Calculated properties

We ran r²SCAN+rVV10 on rubidium mercury indium bromide (RbHgInBr$_4$) [C2/m, #12] and found that its energy of formation is -1.1 eV/atom. When Na$_3$YB$_2$O$_6$ [P2$_1$/c, #14] is calculated with r2SCAN, the distance to the next valence band is 0.00 eV. When La$_3$ScAu$_2$ intermetallic [Ibam, #72] is calculated with r2SCAN, the interband ε2 (0.5 eV) is 45, the interband ε2 (0.75 eV) is 34, the interband ε2 (1 eV) is 30, the interband ε2 (1.25 eV) is 31, the interband ε2 (1.5 eV) is 27 and the interband ε2 (2 eV) is 21. When barium lanthanum telluride (BaLaTe$_4$) [C2/m, #12] is calculated with r²SCAN+rVV10, the plasma frequency is 3.01 eV, the rms Fermi velocity is 6.16 ×10⁵ m/s, the resistivity times mean free path is 41.7 ×10⁻¹⁶ Ω m², the lowest plasma frequency is 0.49 eV, the highest plasma frequency is 4.90 eV and the resistivity times mean free path along best axis is 18.8 ×10⁻¹⁶ Ω m². When barium hafnium selenide (Ba$_3$Hf$_2$Se$_7$) [I4/mmm, #139] is calculated with r²SCAN+rVV10, the shear modulus is 29.2 GPa, the Young's modulus is 75.1 GPa, the Poisson ratio is 0.29, the density is 6.18 g/cm³, the hydrostatic bulk modulus is 58.5 GPa and the universal anisotropy index is 0.57. We ran r²SCAN+rVV10 shifted to the HSE06 gap on CaCsHCl$_2$ [P4/mmm, #123] and found that its refractive index at 589 nm (across c) is 1.71 and its refractive index at 589 nm (along c) is 1.69. We ran r2SCAN on silver lead plutonium oxide (AgPbPuO$_5$) [C2/c, #15] and found that its electron density of states mass is 7.5 m_e, its effective density of conduction states at 300 K is 5.2e+20 per cm³, its distance to the next conduction band of its spin is 0.03 eV, its hole mass is 3.1 m_e, its hole density of states mass is 5.8 m_e and its effective density of valence states at 300 K is 3.5e+20 per cm³. We ran r2SCAN on silver rhodium fluoride (AgRhF$_6$) [P$\bar{1}$, #2] and found that its shear modulus is 13.9 GPa, its Young's modulus is 35.9 GPa, its Poisson ratio is 0.30, its density is 4.98 g/cm³, its hydrostatic bulk modulus is 27.7 GPa and its universal anisotropy index is 4.1. We ran r²SCAN+U+rVV10 on sodium thallium titanium bromide (Na$_2$TlTiBr$_6$) [P1, #1] and found that its nearest neighbours (Ti–Br) is 2.58 Å, its nearest neighbours (Na–Br) is 2.87 Å and its nearest neighbours (Tl–Br) is 3.13 Å. We ran r²SCAN+U+rVV10 shifted to the HSE06 gap on TlCoFe2Br8 [P1] and found that its refractive index at long wavelengths is 2.06, its electronic permittivity is 4.26, its refractive index at 589 nm is 2.16, its birefringence at long wavelengths is 0.071, its birefringence at 589 nm is 0.041 and its onset of direct absorption at 1 per μm is 1.83 eV. We ran r²SCAN+rVV10 on Sb$_3$SCl$_7$ [Cm, #8] and found that its mean Bader basin volume (Sb) is 22.0 Å³, its mean Bader basin volume (S) is 27.8 Å³ and its mean Bader basin volume (Cl) is 32.5 Å³. We ran r²SCAN+rVV10 shifted to the HSE06 gap on 4H-SnSe$_2$ and found that its theoretical onset above band gap is 0.69 eV, its onset of direct absorption at 10 per μm is 2.19 eV, its direct absorption at 589 nm is 7.1 per μm and its efficiency of an ideal solar cell 0.5 μm thick by direct absorption is 16.4 %. We ran r²SCAN+rVV10 on Ba2SnSbAs [P21/m] and found that its elastic constant (C46) is -4.2 GPa. When VRu$_4$Ga$_3$ intermetallic [I4/mmm, #139] is calculated with r2SCAN, the energy of formation is -0.4 eV/atom. When K3Bi3USe8 [R-3m, No. 166] is calculated with r²SCAN+rVV10, the electron density of states mass is 5.5 m_e, the effective density of conduction states at 300 K is 3.2e+20 per cm³, the distance to the next conduction band of its spin is 0.01 eV, the hole mass is 16 m_e, the hole density of states mass is 9.9 m_e and the effective density of valence states at 300 K is 7.8e+20 per cm³. We ran r2SCAN on La$_4$IrCu intermetallic [P2$_1$/m, #11] and found that its energy of formation is -0.4 eV/atom.